First-principles data

compound & symmetry & method & result \\
\hline
FeRhIr2 & Pmm2 & r2SCAN & Rh–Ir nearest-neighbor distance 2.64 Å; Fe–Rh nearest-neighbor distance 2.66 Å; Fe–Ir nearest-neighbor distance 2.67 Å \\
L11 PtCu & - & r2SCAN & ⟨V$_{Bader}$⟩(Pt) 16.4 Å³; ⟨V$_{Bader}$⟩(Cu) 10.9 Å³ \\